DFT results

Crystal, Case, Functional, Remark, E_ads (negative if bound) [eV]
N2 adsorbed on Rh(111) precovered with 1.3 hfac per nm², "1.57 nm² cell, hfac: hexafluoroacetylacetonate", RPBE//rev-vdW-DF2, the same calculation in rev-vdW-DF2 missed its lab check on clean surfaces, -0.14